Simulation summary

Li<sub>4</sub>OsTaO<sub>7</sub> (lithium osmium tantalum oxide) (P1, triclinic) by r²SCAN → magnetic moment per atom 0.00 μB per atom
Li<sub>4</sub>Pt<sub>3</sub>O<sub>8</sub> (lithium platinum oxide) (C2/m, monoclinic) by r²SCAN → magnetic moment per atom 0.00 μB per atom
Pd<sub>3</sub>SeS<sub>3</sub>Cl<sub>2</sub> (Cm, monoclinic) by r²SCAN → magnetic moment per atom 0.00 μB per atom
K2UTcO6 (P4/mmm) by r²SCAN → magnetic moment per atom 0.02 μB per atom
double perovskite Cs<sub>2</sub>BiCuCl<sub>6</sub> by r2SCAN+rVV10 → magnetic moment per atom 0.00 μB per atom
Rb<sub>6</sub>CdO<sub>4</sub> (rubidium cadmium oxide) (P6<sub>3</sub>mc, hexagonal) by r²SCAN → magnetic moment per atom 0.00 μB per atom
Ba<sub>4</sub>Cd<sub>3</sub>O<sub>4</sub>S<sub>3</sub> (R3m, rhombohedral) by r²SCAN → magnetic moment per atom 0.00 μB per atom
intermetallic Li<sub>4</sub>BaBi<sub>2</sub> (R-3m, rhombohedral) by HSE06 → magnetic moment per atom 0.00 μB per atom
CrNi<sub>3</sub>B<sub>4</sub> (chromium nickel boride) (Pmc2<sub>1</sub>, orthorhombic) by r²SCAN → magnetic moment per atom 0.12 μB per atom
Li<sub>4</sub>Fe<sub>2</sub>O<sub>7</sub>(O<sub>2</sub>) (P1, triclinic) by PBE → magnetic moment per atom 0.00 μB per atom
PmAu5Zn (P42/mmc) by r²SCAN (remark: 4f moments left out) → magnetic moment per atom 0.00 μB per atom
Li<sub>2</sub>Mg<sub>2</sub>Te<sub>3</sub> (lithium magnesium telluride) (Immm, orthorhombic) by PBE → magnetic moment per atom 0.00 μB per atom
PdCr<sub>2</sub>O<sub>6</sub> (palladium chromium oxide) (P4<sub>2</sub>/mnm, tetragonal) by PBE → magnetic moment per atom 0.00 μB per atom
CsNiCl3 (P63/mmc) by r²SCAN → magnetic moment per atom 0.00 μB per atom
Ba2SrNb2O8 (P21/m) by r²SCAN → magnetic moment per atom 0.00 μB per atom
Cu<sub>3</sub>PO<sub>4</sub> (R3c, rhombohedral) by r²SCAN → magnetic moment per atom 0.00 μB per atom
BiB<sub>2</sub>O<sub>4</sub>Br (P-1, triclinic) by r²SCAN → magnetic moment per atom 0.00 μB per atom
Lu<sub>3</sub>PS<sub>3</sub> (Pm-3m, cubic) by r²SCAN → magnetic moment per atom 0.00 μB per atom
Rb<sub>7</sub>CuF<sub>9</sub> (rubidium copper fluoride) (C2/m, monoclinic) by r²SCAN → magnetic moment per atom 0.00 μB per atom
Li<sub>6</sub>NBr<sub>3</sub> (P2<sub>1</sub>/c, monoclinic) by r²SCAN → magnetic moment per atom 0.00 μB per atom
La<sub>2</sub>O<sub>2</sub>(SO<sub>4</sub>) (C2/c, monoclinic) by PBE0 → magnetic moment per atom 0.00 μB per atom
TmMgSn (I4/mmm) by r²SCAN (remark: 4f moments left out) → magnetic moment per atom 0.00 μB per atom
LaScNiP<sub>2</sub> (lanthanum scandium nickel phosphide) (P6<sub>3</sub>mc, hexagonal) by r²SCAN → magnetic moment per atom 0.00 μB per atom
CoZr<sub>2</sub>NbS<sub>6</sub> (cobalt zirconium niobium sulfide) (P6<sub>3</sub>22, hexagonal) by r²SCAN → magnetic moment per atom 0.01 μB per atom